With HSE06 ΔSCF on r²SCAN+rVV10 geometries, we obtain for an N atom (in C10H18HfNO; bonded to 2 C and Hf) of the adsorbed product of the step O-Hf(C5H5)(NMe2)2* + iPrOH → O-Hf(C5H5)(NMe2)(OiPr)* + HNMe2 (earlier: HfCp(NMe2)3 binds at O-H and loses NMe2 as HNMe2) on hydroxylated α-cristobalite SiO$_{2}$(101) (single silanols, 4.9 OH/nm²) (0.61 nm⁻² coverage) (remark: not checked against measurements; the product may have lower forms) a core-level N 1s binding-energy shift (relative to N bonded to 2 C and Hf in gaseous HfCp(NMe2)3, a mean over 3 such atoms) of 0.34 eV.